First-principles data

Cl diffusion along the coincidence interface of Mo(110) with Si-terminated 3C-SiC(111), commensurate 6:5 interface supercell, rotated 19.5°, SiC strained 2.3%/0.2%
functional: RPBE
remark: the same calculation in r2SCAN missed its lab check; an idealized interface; may depend on the cell's width
migration barrier of the pair of substitutional Cl and a vacancy on Mo sites (along [1-12]): 2.97 eV